DFT results

| Crystal | Space group | Case | Functional | Remark | Surface energy [J/m²] |
|---|---|---|---|---|---|
| (1 1 0) HfZnAl surface | Imma | - | DFT (PBEsol) | - | 2.0 |
| (0 0 1) SrAg₂SiS₄ surface | I222 | - | r2SCAN+rVV10 | - | 0.6 |
| (11-20) Pd₂HfGa surface | P6₃/mmc | - | r2SCAN meta-GGA | - | 1.8 |
| (0001) HgBiP surface | P3m1 | - | r2SCAN+rVV10 | - | 0.5 |
| (1 0 0) antiperovskite Yb₃SnO surface | - | - | r2SCAN+rVV10 | - | 1.1 |
| (0001) Hf₂PbB surface | P6₃/mmc | - | r2SCAN meta-GGA | - | 1.7 |
| (10-10) Sc₃Ni₂ surface | R-3 | non-spin-polarized | r2SCAN meta-GGA | - | 1.4 |
| (0 1 0) Li₃RhH₄ surface | Cmcm | - | r2SCAN meta-GGA | - | 0.4 |
| (1 5 0) Ti₂CuN surface | Cmcm | - | r2SCAN meta-GGA | - | 1.8 |
| HfBe5 | P6/mmm | (21-32) surface | r2SCAN meta-GGA | - | 2.9 |
| (1 0 1) Nb₃N surface | Pnma | - | r2SCAN meta-GGA | - | 2.5 |
| (1 0 -4) Hg₂Mo₂O₇ surface | P2/c | - | r2SCAN meta-GGA | - | 0.3 |
| (0 1 3) Pt2Mo-type MoNi₂ surface | Immm | non-spin-polarized | r2SCAN meta-GGA | - | 2.8 |
| Al2Se3 | R-3m | (0001) surface | r2SCAN+D4 | - | 0.1 |
| (10-12) Ir₂B₃ surface | P6₃/mmc | - | r2SCAN meta-GGA | perhaps lowered by a distortion | 1.8 |
| (0001) Ca₇MnRu₁₆O₄₈ surface | P-31m | - | r2SCAN meta-GGA | - | 0.8 |
| Sr2IrTaO6 | C2/m | (010) surface | r2SCAN meta-GGA | - | 1.6 |
| (0 1 0) SrMg₈Cd₁₅S₂₄ surface | P1 | - | r2SCAN meta-GGA | - | 0.4 |
| La2Pd3Cd | Pmc21 | (121) surface | r2SCAN meta-GGA | - | 1.0 |
| (21-30) Hf₅BSb₃ surface | P6₃/mcm | - | r2SCAN meta-GGA | - | 1.2 |
| (1 0 0) Ta₂NbB₂ surface | P4/mbm | - | r2SCAN meta-GGA | - | 3.4 |
| La3Sn4 | Cmcm | (114) surface | r2SCAN meta-GGA | - | 0.8 |
| (0 1 3) Gd₄C₂I₅ surface | Immm | - | r2SCAN meta-GGA | - | 0.2 |
| LiNi2O4 | Imma | (110) surface | r2SCAN meta-GGA | may be polar | 1.2 |